1. otherwise bare anatase TiO2(001) slab carrying 3.1 adsorbed HBr per nm², simulation cell with a 1.28 nm² cross-section parallel to the surface: r2SCAN+rVV10 (remark: a rebuilt layer, which a real surface needn't reach; from a provisional projection; the starting surface has a lower form) mean Br-Ti ICOHP (added Br bonded to 1 Ti) -3.69 eV, mean Br-Ti bond order ICOBI (added Br bonded to 1 Ti) 0.83